Simulation summary

beta-TaNO(001) surface (P21/c), d_slab = 7.7 Å by PBE0@PBE => ionization energy 7.95 eV
monoclinic GeSi3O8 (P2/m), neutral Ge monovacancy, relative to the pure elements, supercell of 48 atoms by MACE-MPA-0 (machine-learned potential) => formation energy 9.91 eV